Simulation summary

formula & case & method & remark & result \\
\hline
polar orthorhombic Hf$_{0.5}$Zr$_{0.5}$O$_{2}$ (space group Pca2_1) with 3.12% of the cations replaced by Sc and 1.56% of the anions replaced by H & zero stress, one Zr$_{16}$Hf$_{15}$ScO$_{63}$H special quasirandom structure (SQS) & HSE06 hybrid DFT & not checked against measurements & calculated band gap (counting any defect levels) 5.67 eV \\
AP-AlSe/PtSe$_{2}$ with GaSe-type AlSe above PtSe$_{2}$, AbC BaaB stacking & sites labeled bottom to top, uppercase for anions and lowercase for cations, strained to the same lattice parameter & optB86b-vdW & not checked against measurements & calculated band gap 1.18 eV \\
Hf$_{0.5}$Zr$_{0.5}$O$_{2}$ (polar orthorhombic Pca2₁) doped with Mg on 3.12% of the cation sublattice and charge-balanced by vacancies on 1.56% of O sites & uniform switching through the tetragonal structure, (001) film, ε$_{biax}$ = +1%, one quasirandom Zr$_{16}$Hf$_{15}$MgO$_{63}$ cell & HSE06 on r2SCAN+rVV10 geometries & - & calculated band gap (at the transition state) 5.63 eV \\
non-polar orthorhombic (Pbcn) HfO2 with Mg on 6.25% of the cation sites and Nb on 12.5% of the cation sites & stress-free, one quasi-random Hf26Nb4Mg2O64 cell & r2SCAN meta-GGA & not checked against measurements & calculated band gap (counting any defect levels) 3.43 eV \\
AbA–BcB stacking of bilayer MoSSe with its Se-Mo-S sheets in Se-to-Se contact & vertical pressure P$_{z}$ = 1 GPa, site labels in bottom-up order, uppercase anions & DFT-LDA & not checked against measurements & calculated band gap 1.20 eV \\
rock salt AlN with Mg on 25% of the cation sites and Ge on 25% of the cation sites & stress-free, one quasi-random Al24Mg12Ge12N48 cell & HSE06 on r2SCAN+rVV10 geometries & this method missed its lab check & calculated band gap (counting any defect levels) 3.64 eV \\
yttrium-doped wurtzite AlN (25% of cation sites) with dopants only in alternate basal planes & supercell of Al$_{36}$Y$_{12}$N$_{48}$, σ$_{ij}$ = 0 for all components & DFT (PBEsol) & the same calculation in HSE06 missed its lab check & calculated band gap (counting any defect levels) 2.50 eV \\
bilayer of H-WSTe (Te-W-S from the bottom) on H-WSTe (S-W-Te from the bottom) in AbA BaB stacking & stacking listed bottom to top, anions in uppercase & rev-vdW-DF2 with spin-orbit coupling & not checked against measurements & calculated band gap 0.97 eV \\